Simulation summary

We ran hybrid DFT (HSE06) on an O atom (bonded to 2 Hf at 1.93 to 1.95 Å with an angle of 118°; 0.4 Å into the orthorhombic HfO2 from the interface) in a stack of o-phase HfO2(100) on an amorphous SiO2 layer (remark: one small model of the interface) and found that its ground-state intrinsic atomic orbital (IAO) charge on the oxygen atom is -0.70 e.
We ran hybrid DFT (HSE06) on an O atom (bonded to 2 Si at 1.60 Å with an angle of 163°; 5.5 Å from the defect's centre; 3.6 Å into the amorphous SiO2 from the interface) at interstitial H (charge +1; 4.8 Å into the amorphous SiO2 from the interface) in a stack of SiO2 on Si(001) (model 3) (remark: one small model of the interface) and found that its ground-state intrinsic atomic orbital (IAO) charge on the oxygen atom is -0.92 e.
We ran hybrid DFT (HSE06) on an O atom (bonded to 2 Si at 1.62 to 1.65 Å with an angle of 140°; 3.3 Å from the defect's centre; 1.0 Å into the amorphous SiO2 from the Si/SiO2 interface at the channel's lower face) at a Si dangling bond (backed by three Si) (charge 0; spin moment 1 μB; 0.7 Å into the Si from the Si/SiO2 interface at the channel's lower face) in a stack of HfO2/SiO2 (Al-doped) on Si(001) (remark: one small model of the interface) and found that its ground-state intrinsic atomic orbital (IAO) charge on the oxygen atom is -0.90 e.
We ran hybrid DFT (HSE06) on an O atom (bonded to 2 Si at 1.58 to 1.71 Å with an angle of 131°; 2.6 Å from the defect's centre; 0.9 Å into the amorphous SiO2 from the interface at the Si face (0001) of 4H-SiC) at an O vacancy (charge +2; 0.9 Å into the amorphous SiO2 from the interface at the Si face (0001) of 4H-SiC) in a stack of nitrided SiO2 on the 4H-SiC{0001} faces (remark: one small model of the interface) and found that its ground-state intrinsic atomic orbital (IAO) charge on the oxygen atom is -0.85 e.